Calculated properties

Sc$_7$CBr$_{12}$ in R3, Bi$_{\mathrm{Sc}}$ defect (6-fold site), x_Bi = 14.3% by PBEsol (remark: doubtful: a missing or small moment may come from starting with too little spin, or none) => average DOS within approximately ±0.4 eV of the Fermi level 0.385 states/eV per atom
Ca$_2$Pd$_4$Ga$_3$Si in P-4m2 by HSE06 => average DOS within approximately ±0.4 eV of the Fermi level 0.342 states/eV per atom
Mg$_4$Au$_3$In in R-3m by r2SCAN => average DOS within approximately ±0.4 eV of the Fermi level 0.273 states/eV per atom
NbFeNiGa in F-43m, neutral Nb-on-Fe antisite, 32-atom cell by PBEsol (remark: doubtful) => average DOS within approximately ±0.4 eV of the Fermi level 0.820 states/eV per atom, DOS spin polarization near E$_F$ -3.97 %, cell spin magnetic moment 6.017 μ_B, largest on-site spin moment 1.185 μ_B
PtNiRu$_2$ in P4mm by r2SCAN-L (remark: doubtful) => average DOS within approximately ±0.4 eV of the Fermi level 1.181 states/eV per atom
MgIrZn$_2$O$_6$ in R3, neutral Li$_{\mathrm{i}}$ defect, supercell of 40 atoms by r2SCAN+SOC => average DOS within approximately ±0.4 eV of the Fermi level 0.431 states/eV per atom
Mg$_3$GaSn$_4$ in Pmmm, Si$_{\mathrm{Ga}}$ defect, 1 out of 4 by PBEsol => average DOS within approximately ±0.4 eV of the Fermi level 0.434 states/eV per atom
Ti$_4$MoWCr$_6$ in I4/mmm by vdW-DF-cx => average DOS within approximately ±0.4 eV of the Fermi level 1.327 states/eV per atom
CrNiP in Pnma by HSE06 (remark: not the ground state) => average DOS within approximately ±0.4 eV of the Fermi level 0.122 states/eV per atom, DOS spin polarization near E$_F$ 53.42 %, largest on-site spin moment 3.035 μ_B
TaIrCu$_4$ in F-43m by LDA => average DOS within approximately ±0.4 eV of the Fermi level 0.374 states/eV per atom
Ti$_5$Nb$_5$Si$_6$ in Cm, neutral V$_{\mathrm{Si}}$ defect (site 1 of 4), supercell of 48 atoms by MGGAC => average DOS within approximately ±0.4 eV of the Fermi level 0.725 states/eV per atom
Ba$_5$Ga$_5$Sn in P-6m2, Si$_{\mathrm{Ga}}$ defect (3-fold site), 1 out of 20 by HSE06 => average DOS within approximately ±0.4 eV of the Fermi level 0.265 states/eV per atom
HfNi$_2$Si$_2$ in I4/mmm, Bi$_{\mathrm{Ni}}$ defect, 1 out of 10 by PBEsol => average DOS within approximately ±0.4 eV of the Fermi level 0.418 states/eV per atom
Au7AgSn2Sb2 in C2/m, neutral Au vacancy (12-fold site), 24-atom cell by PBEsol => average DOS within approximately ±0.4 eV of the Fermi level 0.419 states/eV per atom
gold (Au) in Fm-3m by r2SCAN+SOC => average DOS within approximately ±0.4 eV of the Fermi level 0.282 states/eV per atom
WPt$_9$Cu$_2$ in P4/mmm, Ni$_{\mathrm{Cu}}$ defect, 1 out of 8 by r2SCAN+rVV10 => average DOS within approximately ±0.4 eV of the Fermi level 0.867 states/eV per atom, DOS spin polarization near E$_F$ -2.88 %, largest on-site spin moment 1.202 μ_B
RuNi6Cu in P4/mmm, neutral Ru vacancy, 32-atom cell by vdW-DF2 => average DOS within approximately ±0.4 eV of the Fermi level 1.502 states/eV per atom, DOS spin polarization near E$_F$ -15.56 %, cell spin magnetic moment 7.402 μ_B, largest on-site spin moment 0.384 μ_B
Ti$_2$VC$_2$ in C2/m, neutral antisite vanadium on the titanium sublattice (4-fold site), supercell of 30 atoms by HSE06 => average DOS within approximately ±0.4 eV of the Fermi level 0.398 states/eV per atom
LaYAuZn in F-43m by r2SCAN => average DOS within approximately ±0.4 eV of the Fermi level 0.793 states/eV per atom
NbWMo$_6$ in P4/mmm, neutral Nb$_{\mathrm{W}}$ defect, supercell of 32 atoms by PBEsol => average DOS within approximately ±0.4 eV of the Fermi level 0.499 states/eV per atom
NbW$_4$MoC$_6$ in P-6m2, neutral Mo$_{\mathrm{W}}$ defect (site 2 of 2), supercell of 48 atoms by SG4 => average DOS within approximately ±0.4 eV of the Fermi level 0.286 states/eV per atom
YZrMo$_4$ in F-43m, neutral Y$_{\mathrm{Zr}}$ defect, supercell of 24 atoms by rMS-RPBEl => average DOS within approximately ±0.4 eV of the Fermi level 0.935 states/eV per atom
NiTe in R3m by mBEEF => average DOS within approximately ±0.4 eV of the Fermi level 0.521 states/eV per atom
Nb2Ru in I4/mmm by r2SCAN => average DOS within approximately ±0.4 eV of the Fermi level 0.834 states/eV per atom
Sc3Bi2Se in C2/m by r2SCAN+SOC => average DOS within approximately ±0.4 eV of the Fermi level 0.458 states/eV per atom
Hf$_2$ZrNi$_4$Si$_4$ in C2/m, neutral V$_{\mathrm{Si}}$ defect (6-fold site), supercell of 33 atoms by LDA (remark: doubtful: a label or description may not fit the structure that was computed) => average DOS within approximately ±0.4 eV of the Fermi level 0.462 states/eV per atom
Ti$_3$Pd$_2$Al$_2$ in R-3m, neutral Pd$_{\mathrm{Ti}}$ defect (next to 6 Al, 4 Pd and 4 Ti), supercell of 28 atoms by r2SCAN+D3(BJ) => average DOS within approximately ±0.4 eV of the Fermi level 0.556 states/eV per atom, DOS spin polarization near E$_F$ 17.35 %, cell spin magnetic moment 12.15 μ_B, largest on-site spin moment 1.212 μ_B
osbornite (titanium mononitride), Pd$_{\mathrm{Ti}}$ defect, x_Pd = 3.7% by PBEsol (remark: doubtful: the cells may differ in a second way, such as a distortion that only some of them made, so their differences needn't come from the stated change) => average DOS within approximately ±0.4 eV of the Fermi level 0.380 states/eV per atom
yttrium disilicide (YSi$_2$) in P6/mmm, Sb$_{\mathrm{Si}}$ defect, 1 out of 24 by HSE06 => average DOS within approximately ±0.4 eV of the Fermi level 0.430 states/eV per atom
Nb$_2$WCo$_8$Al in R3m, Re$_{\mathrm{W}}$ defect, 1 out of 4 by PBEsol => average DOS within approximately ±0.4 eV of the Fermi level 1.382 states/eV per atom, DOS spin polarization near E$_F$ -8.27 %, largest on-site spin moment 0.475 μ_B
In$_4$AlN$_3$P$_2$ in R3m, C$_{\mathrm{N}}$ defect (next to 4 In), x_C = 16.7% by AM05 => average DOS within approximately ±0.4 eV of the Fermi level 0.146 states/eV per atom
Ba$_3$CaIr$_2$O$_9$ in P-3m1, neutral N$_{\mathrm{i}}$ defect, supercell of 30 atoms by r2SCAN+rVV10 => average DOS within approximately ±0.4 eV of the Fermi level 0.244 states/eV per atom, DOS spin polarization near E$_F$ -56.22 %, cell spin magnetic moment 6.997 μ_B, largest on-site spin moment 1.054 μ_B